Simulation summary

Task: estimate the DFT-r2SCAN result for VIn2Cd4Li5S12 (P-4).
Answer: magnetization M 0.0 μ_B/atom

Task: estimate the DFT-r2SCAN result for FeAsTe (Pbca).
Answer: magnetization M 0.0 μ_B/atom

Task: estimate the HSE06+D3 result for TiAlSe3 (P21/m).
Answer: formation energy from the elements -1.2 eV per atom

Q: What does r²SCAN+rVV10 give for TiGeNbTe4 (P-1)?
A: The atomic volume is 26 A^3/atom.

Q: What does DFT-r2SCAN give for the (01-11) face of Cr3Sc2S12 (P321) (remark: perhaps lowered by a distortion)?
A: The surface energy per unit area is 0.4 J/m².

Task: estimate the DFT (LDA) result for VPtSi (Pnma).
Answer: compression modulus 224 GPa

Task: estimate the r²SCAN+rVV10 result for Pd2NdSb (P21/c) (no spin).
Answer: ρ 9.43 g/cc and N(E_F) 0.171 per eV per atom

Q: What does DFT-r2SCAN give for Hf7SrO15 (P-1)?
A: The ρ is 9.47 g/cc, the E_compound − E_competing phases is 73 meV atom⁻¹ and the E_coh is 7.56 eV per atom.

Q: What does DFT-r2SCAN give for Ni9Ti2Hf (P63/mmc)?
A: The formation energy from the elements is -0.5 eV per atom.

Q: What does DFT-r2SCAN give for GaAuGeO5 (Pmma)?
A: The magnetization M is 0.0 μ_B/atom.

Task: estimate the r²SCAN+rVV10 result for Bi2TeSe6 (P-1).
Answer: atomic volume 29 A^3/atom

Task: estimate the DFT-r2SCAN result for Co2Cr2V2LiB12 (Immm).
Answer: atomic volume 8 A^3/atom

Q: What does DFT-r2SCAN give for MnCa3C (Pmmm)?
A: The highest magnetic moment on any atom is 2.91 μB, the J_s is 0.00 T, the absolute value of the spin polarization at E_F is 0.00 % and the FM stabilisation energy against the most favourable competing order is -74 meV per magnetic atom.

Task: estimate the DFT-r2SCAN result for Bi2Cd2Mg3CaSb2 (P2/m).
Answer: formation energy from the elements -0.5 eV per atom

Q: What does DFT-r2SCAN give for Fe4MnNb2Zr (R3m)?
A: The formation energy from the elements is 0.0 eV per atom.

Q: What does r²SCANh give for MnCoAs (F-43m)?
A: The atomic volume is 16 A^3/atom.

Task: estimate the PET-MAD, harmonic, on a structure that the potential relaxed and DFT didn't result for Sc2SbTe5 (Pm).
Answer: frequency of the softest zone-centre optic mode with a machine-learning interatomic potential (negative when imaginary) 15 cm-1, maximum phonon frequency at Γ from a machine-learned interatomic potential (no NAC) 259 cm-1, lowest phonon frequency at cell-doubling wavevectors from a machine-learning potential (negative if imaginary) 6 cm-1, wavenumber of the largest imaginary mode from a machine-learned force field (written as negative, 0 if absent) 0 cm-1, highest phonon frequency from a machine-learned interatomic potential 265 cm-1 and average phonon frequency from a machine-learning interatomic potential 112 cm-1

Task: estimate the DFT-r2SCAN result for Hg2NaO2 (P-1).
Answer: magnetization M 0.0 μ_B/atom

Q: What does DFT-r2SCAN give for Y3GeO7 (C2221) (remark: the magnetic order is undecided)?
A: The highest magnetic moment on any atom is 0.42 μB, the J_s is 0.08 T and the FM stabilisation energy against the most favourable competing order is 0.0 meV per magnetic atom.

Q: What does DFT-r2SCAN give for RhMn3Si (P213) (element: N)?
A: The average binding energy of interstitial N is 1.26 eV, the relative volume change on filling with nitrogen is 3.1 %, the number of N atoms inserted per formula unit is 1, the energy above the convex hull of competing phases when fully loaded with nitrogen is 58 meV atom⁻¹ and the abs(ΔV) per N atom added is 2.1 Å³.

Q: What does r²SCAN+U give for TaFeAcSrO6 (Pc)?
A: The formation energy from the elements is -3.2 eV per atom.

Q: What does GW (G0W0 from r²SCAN) give for CsK2Si2NH4F20 (P21) (start: r²SCAN)?
A: The computed bandgap is 10.6 eV.

Q: What does DFT-r2SCAN give for CsCl-type CuY?
A: The ρ is 6.10 g/cc, the E_coh is 4.23 eV per atom and the N(E_F) is 0.534 per eV per atom.

Q: What does DFT-r2SCAN give for Zn4O2NF (I-4)?
A: The formation energy from the elements is -1.3 eV per atom.